First-principles data

crystal	space group	system	theory	remark	result
cadmium-doped Hf0.5Zr0.5O2, monoclinic P21/c polymorph, 3.12% cation-site substitution, 1.56% of O sites vacant as compensation	-	stress-free, Zr16Hf15CdO63 SQS supercell, one configuration	r2SCAN+rVV10	-	density 7.840 g/cm³; effective polar phonon frequency 346 cm-1
titanium-doped tetragonal-phase ZrO2 (P42/nmc), doping level 6.25% of cation sites	-	lattice-matched to the polar phase's (001) plane under -3% biaxial strain, own minimum-energy orientation, cation disorder from a single Zr30Ti2O64 SQS	r2SCAN+rVV10	-	density 6.087 g/cm³; effective polar phonon frequency 236 cm-1
hexagonal Pd2Si	P-62m, hexagonal	chemical (antisite) disorder, S_LRO = 0.76, versus 1 for the ordered crystal and 0 for random site occupancy	DFT-PBEsol	the lattice partly rebuilt itself on relaxing; a cell changed shape, which a film might not allow; not fully relaxed	density 9.36 g/cm³; volume change from the perfect crystal with as many sites (uncertain by 0.5 points or more) 2.6 %
vacancy-compensated Ba-doped Pca2₁ HfO2, Ba on 3.12% of cation sites and vacancies on 1.56% of O sites	-	(001) film, +3% epitaxial strain, one Hf31BaO63 SQS supercell	r2SCAN+rVV10	-	density 9.919 g/cm³; effective polar phonon frequency 261 cm-1